DFT results

| Formula | System | Theory | Remark | Shortest bond from adsorbate F to surface In [angstrom] | Shortest bond from adsorbate Si to surface O [angstrom] | Largest Si-F bond length change, adsorbed minus free molecule [angstrom] |
|---|---|---|---|---|---|---|
| SiF4 adsorbate on non-crystalline InGaZnO4 with an areal density of 6.9 OH groups per nm² | coverage 0.86 × 10¹⁴ cm⁻², molecular state | r2SCAN+rVV10 | one small patch, and a learned potential made the glass; the surface is metastable, as it has a lower form; a bond of the surface opens | 2.22 | 1.64 | 0.264 |